Simulation summary

compound, space group, system, theory, remark, result
Be3ZnS2Se2, Cmm2, "As substituting for S, 1 in 8", r2SCAN0, doubtful, calculated maximum bandgap in the neighbourhood of the Fermi energy 1.829 eV
CrF₆GaIn, C2, "neutral point defect Hᵢ, 27-atom cell", HSE, -, calculated maximum bandgap in the neighbourhood of the Fermi energy 2.914 eV; calculated HOMO-LUMO gap 2.914 eV; net μ_spin per cell 11 Bohr magnetons; maximum atom-resolved spin moment 3.301 Bohr magnetons
WSnS4, P-3m1, "Cl substituting for S (site 3 of 4), 1 in 24", HSE06+D3(BJ), -, calculated maximum bandgap in the neighbourhood of the Fermi energy 0.387 eV; calculated HOMO-LUMO gap 0.000 eV
AsBePSn, I2₁2₁2₁, "point defect Pb_Sn, 1 in 10", mBJ, -, calculated maximum bandgap in the neighbourhood of the Fermi energy 1.118 eV; calculated HOMO-LUMO gap 1.118 eV
AsB₅P₂Sb₂, C2, "point defect Bi_Sb, 1 in 8", HSE, doubtful: the cell isn't fully relaxed, calculated maximum bandgap in the neighbourhood of the Fermi energy 1.667 eV; calculated HOMO-LUMO gap 1.667 eV
HfSnS4, P3m1, "Lu substituting for Hf (site 1 of 2), 1 in 6", vdW-DF2, -, calculated maximum bandgap in the neighbourhood of the Fermi energy 0.528 eV; calculated HOMO-LUMO gap 0.000 eV
B₂BaBe₂F₂O₆Zn, P-3, "neutral point defect Zn_Be, 42-atom cell", r²SCAN, -, calculated maximum bandgap in the neighbourhood of the Fermi energy 5.450 eV; calculated HOMO-LUMO gap 5.450 eV
CdBiS2Cl, C2/m, "neutral Bi vacancy, 30-atom cell", HSE, -, calculated maximum bandgap in the neighbourhood of the Fermi energy 1.284 eV; calculated HOMO-LUMO gap 0.000 eV; net μ_spin per cell 3 Bohr magnetons; maximum atom-resolved spin moment 0.839 Bohr magnetons
YAP (AlO₃Y), -, -, HSE12, -, calculated maximum bandgap in the neighbourhood of the Fermi energy 7.896 eV; calculated HOMO-LUMO gap 7.896 eV
HfZrVS6, -, "Ta substituting for V in a sheet, 1 in 4", HSE, -, calculated maximum bandgap in the neighbourhood of the Fermi energy 0.928 eV; calculated HOMO-LUMO gap 0.928 eV; net μ_spin per cell 4 Bohr magnetons; maximum atom-resolved spin moment 1.716 Bohr magnetons
BaMgH4, Cmcm, -, WC, -, calculated maximum bandgap in the neighbourhood of the Fermi energy 2.220 eV; calculated HOMO-LUMO gap 2.220 eV
Hf₂Pt₂S₃Se₅, -, "neutral point defect V_Se (site 3 of 3) in a sheet, 36-atom cell", DFT-LDA, -, calculated maximum bandgap in the neighbourhood of the Fermi energy 0.508 eV; calculated HOMO-LUMO gap 0.130 eV